Task: estimate the PBEsol result for LaBi in P4/mmm (pressurized to 3 GPa).
Answer: mean atomic volume 29.5 Å³ per atom

Q: What does PBEsol give for CuGePS in R3m?
A: The mean atomic volume is 18.4 Å³ per atom.

Q: What does r2SCAN give for AgScF$_{4}$ in P4/mmm?
A: The mean atomic volume is 12.7 Å³ per atom.

Q: What does PBEsol give for Ti3MoAl2 in Cmmm (-3% biaxial strain in the (100) plane)?
A: The mean atomic volume is 15.0 Å³ per atom.

Task: estimate the PET-OMat-S (machine-learned potential) result for HfCo$_{5}$ in Cmmm.
Answer: mean atomic volume 12.2 Å³ per atom

Q: What does r2SCAN give for Pu$_{2}$Pd$_{2}$In in P4/mbm (remark: not the ground state)?
A: The mean atomic volume is 23.0 Å³ per atom.

Task: estimate the PBEsol result for Sc2AuIn8 in P4/mmm.
Answer: mean atomic volume 22.5 Å³ per atom

Q: What does HSE06 give for Ga2Te5 in I4/m?
A: The mean atomic volume is 32.4 Å³ per atom.

Q: What does MACE-MPA-0 (machine-learned potential) give for Zr$_{3}$Ga$_{4}$ in Immm (biaxially strained by -0.5% in the (001) plane)?
A: The mean atomic volume is 18.7 Å³ per atom.

Task: estimate the r2SCAN result for FeRuPtAu5 in Pmm2.
Answer: mean atomic volume 16.3 Å³ per atom

Task: estimate the HSE06 result for Ru8Si in I4/mmm (+1.2% uniaxial strain along [110]).
Answer: mean atomic volume 13.3 Å³ per atom

Q: What does PBEsol give for Mo5Al2C3 in R-3m?
A: The mean atomic volume is 12.6 Å³ per atom.